monoclinic PtPdTe2Se2 (Pc, monoclinic), bromine substituting for tellurium (next to 1 Pd, 2 Pt and 1 Se), 1/8 substitution by DFT (PBEsol) => lattice constant a 6.350 Å, lattice constant b 6.344 Å, lattice constant c 6.366 Å, mean distance from the doped site to its 4 nearest neighbours 2.827 Å, change in volume per atom -0.117 %